Calculated properties

rev-vdW-DF2 predicts that the reaction Ru(C2H5)Cp(CO)2* → Ru(C2H5)(CO)2* + (Cp)* on Ru(0001) precovered with 10.1 H per nm² (1.59 nm² cell) (remark: this method missed its lab check on clean surfaces' barriers; the barrier may be too high, as the path starts above the reactants' lowest state; the search may have missed a lower arrangement of the layer; DFT didn't follow the whole path) has an energy barrier for the surface reaction from the adsorbed initial state of 1.34 eV and a TS energy vs. gas-phase reactant of -1.12 eV.
optB88-vdW//rev-vdW-DF2 gives the reaction Mo(cyclo[CCHCHCHCHCH])* → Mo* + cyclo[CCHCHCHCHCH]* on Mo/Si-terminated tetragonal MoSi2(110) (remark: the same calculation in rev-vdW-DF2 missed its lab check; DFT didn't follow the whole path) an energy barrier for the surface reaction from the adsorbed initial state of 1.44 eV.
optB88-vdW//rev-vdW-DF2 gives Al(CH3)2Cl* dissociation to Al(CH3)Cl* and CH3* on Al–Rh-terminated RhAl(110) with an adlayer of 15.8 Al atoms nm⁻² (1.01 nm² cell) (remark: the same calculation in rev-vdW-DF2 missed its lab check on clean surfaces' barriers; the surface itself rearranges) an energy barrier for the surface reaction from the adsorbed initial state of 0.02 eV, a TS energy vs. gas-phase reactant of -1.39 eV and a change in transition-state energy from the clean surface, with both energies relative to the gas of 0.17 eV.
RPBE//rev-vdW-DF2 predicts that H transfer from adsorbed cyclo[CH2CH2CH2CHCHCH] to the Rh(100) surface to form adsorbed chd (chd: 1,3-cyclohexadiene) has an energy barrier for the surface reaction from the adsorbed initial state of 0.47 eV.
rev-vdW-DF2 gives the step Al(N,N'-dimethylacetamidinate)(CH3)* → Al(CH3)* + N,N'-dimethylacetamidinate* on Al-terminated NiAl(100) (Me-amd: N,N'-dimethylacetamidinate) (remark: this method missed its lab check) an energy barrier for the surface reaction from the adsorbed initial state of 0.70 eV.
rev-vdW-DF2 predicts that the cleavage of SiHCl3* into SiCl3* and H* on the (111) face of Ni/Si-terminated NiSi predosed with 1.9 Me-amd per square nanometre (1.54 nm² cell, Me-amd: N,N'-dimethylacetamidinate) (remark: this method missed its lab check on clean surfaces' barriers; the layer rearranges into a higher form than its reference, and a lower one may exist; the search may have missed a lower arrangement of the layer) has an energy barrier for the surface reaction from the adsorbed initial state of 0.53 eV.
RPBE//rev-vdW-DF2 predicts that the reaction SiHCl3* → SiHCl2* + Cl* on Si-terminated C54-TiSi2(111) precovered with 5.9 I per nm² (1.36 nm² cell) (remark: the layer has a lower arrangement that the search missed; the surface itself rearranges; only an estimate, as no saddle converged; the reactant is unbound in this method, so this means little) has an energy barrier for the surface reaction from the adsorbed initial state of 2.66 eV.
r2SCAN+rVV10//rev-vdW-DF2 predicts that CH3CH2OH* dissociation to CH2CH2OH* and H* on the Ir(111) surface with 1.9 preadsorbed EtCp ligands per nm² (1.61 nm² cell) (remark: the same calculation in rev-vdW-DF2 missed its lab check on clean surfaces' barriers) has an energy barrier for the surface reaction from the adsorbed initial state of 0.71 eV and a reverse reaction barrier with respect to separately adsorbed products of 0.87 eV.
RPBE//rev-vdW-DF2 gives the reaction Hf(CH3)2(Cp)* → Hf(CH3)(Cp)* + CH3* on Hf/N-terminated HfN(100) (remark: the saddle has no imaginary mode on a rigid slab) an energy barrier for the surface reaction from the adsorbed initial state of 0.72 eV.
RPBE//rev-vdW-DF2 gives the reaction SiH2I2* → SiHI2* + H* on Si-terminated tetragonal WSi2(112) precovered with 5.6 I per nm² (1.24 nm² cell) (remark: the surface itself rearranges; the layer has a lower arrangement that the search missed; the barrier may be too high, as the path starts above the reactants' lowest state; the layer rearranges into a higher form than its reference, and a lower one may exist; may include a further rebuilding of the surface; a lower path, on which other bonds change too, may exist; the reactant is unbound in this method, so this means little) an energy barrier for the surface reaction from the adsorbed initial state of 3.52 eV.
rev-vdW-DF2 predicts that CH3CH* → CH2CH* + H*, Al/Cu-terminated θ-CuAl2(101) (remark: this method missed its lab check) has an energy barrier for the surface reaction from the adsorbed initial state of 1.07 eV.
RPBE//rev-vdW-DF2 predicts that the reaction SiH2I2* → SiHI2* + H* on Si-terminated MnP-type RhSi(011) (axes b < a < c) precovered with 4.4 PF3 per nm² (1.58 nm² cell) (remark: the reactant is unbound in this method, so this means little) has an energy barrier for the surface reaction from the adsorbed initial state of 2.14 eV.
RPBE//rev-vdW-DF2 gives the reaction SiCl2F* → SiClF* + Cl* on Si/Ti-terminated Ti5Si3(0001) (remark: the program warned about an electronic state) an energy barrier for the surface reaction from the adsorbed initial state of 0.75 eV.
RPBE//rev-vdW-DF2 predicts that the reaction cyclo[CH2CH2CH2CH2CH2CH2CHCH]* → cyclo[CH2CH2CH2CHCH2CH2CHCH]* + H* on Al/Cu-terminated η2-CuAl(001) (axes b < c < a) has an energy barrier for the surface reaction from the adsorbed initial state of 2.17 eV and a TS energy vs. gas-phase reactant of 1.88 eV.
optB88-vdW//rev-vdW-DF2 predicts that the reaction AlH(CH3)2* → Al(CH3)2* + H* on Al-terminated γ-TiAl(110) precovered with 17.5 F per nm² (1.37 nm² cell) (remark: the same calculation in rev-vdW-DF2 missed its lab check on clean surfaces' barriers; the surface itself rearranges; an adsorbed state may be short-lived; it may split as it lands; the layer has a lower arrangement that the search missed; the barrier may be too high, as the path starts above the reactants' lowest state; the layer rearranges into a higher form than its reference, and a lower one may exist; the search may have missed a lower arrangement of the layer; may include a further rebuilding of the surface) has an energy barrier for the surface reaction from the adsorbed initial state of 1.12 eV.
optB88-vdW//rev-vdW-DF2 gives H2* dissociation to 2 H* on Al3Ta(110) (Al-terminated, 6.5 I/nm² precoverage) (1.4 nm² cell) (remark: the same calculation in rev-vdW-DF2 missed its lab check on clean surfaces' barriers; the layer has a lower arrangement that the search missed; the layer rearranges into a higher form than its reference, and a lower one may exist; the saddle is mainly another motion than the bond's breaking) an energy barrier for the surface reaction from the adsorbed initial state of 0.82 eV and a TS energy vs. gas-phase reactant of 0.75 eV.
r2SCAN+rVV10//rev-vdW-DF2 gives the TaN(10-11) surface reaction Ta(CH3)(NH)Cl* → Ta(CH3)(NH)* + Cl* (ε phase, N-terminated slab) (remark: the same calculation in rev-vdW-DF2 missed its lab check; an earlier saddle may be higher) an energy barrier for the surface reaction from the adsorbed initial state of 1.00 eV.
RPBE//rev-vdW-DF2 predicts that CH3CH(CH3)OH* dissociation to CH3C(CH3)OH* + H* on Cl/Mo(110) with 8.0 Cl atoms/nm² (1.12 nm² cell) (remark: the layer rearranges into a higher form than its reference, and a lower one may exist; the barrier may be too low, as DFT didn't follow the whole path; the reactant is unbound in this method, so this means little) has an energy barrier for the surface reaction from the adsorbed initial state of 1.59 eV.
RPBE//rev-vdW-DF2 gives the reaction cyclo[CH2CHCHCHCHCH]* → C6H6* + H* on Al/Ru-terminated RuAl(110) an energy barrier for the surface reaction from the adsorbed initial state of 0.72 eV.
optB88-vdW//rev-vdW-DF2 predicts that the bond scission of adsorbed CFO that gives CO* and F* on platinum (111) (remark: the same calculation in rev-vdW-DF2 missed its lab check) has an energy barrier for the surface reaction from the adsorbed initial state of 0.28 eV.
r2SCAN+rVV10//rev-vdW-DF2 predicts that H loss from SiHCl3* to give SiCl3* and H* on the Si-terminated (111) facet of CoSi2 already carrying 16.1 Si adatoms per nm² (1.12 nm² cell) (remark: the same calculation in rev-vdW-DF2 missed its lab check on clean surfaces' barriers) has an energy barrier for the surface reaction from the adsorbed initial state of 0.62 eV, a TS energy vs. gas-phase reactant of 0.25 eV and a change in transition-state energy from the clean surface, with both energies relative to the gas of 0.12 eV.
optB88-vdW//rev-vdW-DF2 predicts that the bond scission of adsorbed CH2CCH2O that gives CH2CCH2* and O* on cobalt (0001) (remark: the same calculation in rev-vdW-DF2 missed its lab check) has an energy barrier for the surface reaction from the adsorbed initial state of 0.44 eV.
rev-vdW-DF2 gives the surface reaction NbCl5_ad → NbCl4_ad + Cl_ad on Si-terminated NbSi2(10-12) in the presence of 16.9 coadsorbed Nb per nm² (1.53 nm² cell) (remark: this method missed its lab check on clean surfaces' barriers; the surface itself rearranges; the layer rearranges into a lower form than its reference; an adsorbed state may be short-lived; it may split as it lands; counts from the reactant's rearranged layer; the top may be too high, as its layer is in a higher form than the reactant's; the layer is metastable; only an estimate, as no saddle converged) an energy barrier for the surface reaction from the adsorbed initial state of 0.04 eV.
rev-vdW-DF2 predicts that CH2CCHCCH* dissociation into CH2CCHC* + CH* on ScSi(010) with a mixed Sc/Si termination (c < a < b) (remark: this method missed its lab check) has an energy barrier for the surface reaction from the adsorbed initial state of 1.13 eV and a TS energy vs. gas-phase reactant of -2.49 eV.